First-principles data

- Sc2GeN in R-3m: DFT (r2SCAN) mean density of states in a window of roughly ±0.4 eV centred on E_F 0.280 states/eV per atom
- 6R-tantalum(IV) sulfide in R3m: r2SCAN-L (remark: doubtful: a reported test of magnetic order or of stability may not show what is said of it) mean density of states in a window of roughly ±0.4 eV centred on E_F 0.530 states/eV per atom
- hexagonal titanium(II) telluride in P-6m2: r2SCAN-L mean density of states in a window of roughly ±0.4 eV centred on E_F 0.591 states/eV per atom
- tetragonal In6GaBi in P4/mmm, Sn substitutional on In (next to 4 Ga and 8 In), sublattice concentration 1/24: hybrid DFT (HSE06) mean density of states in a window of roughly ±0.4 eV centred on E_F 0.425 states/eV per atom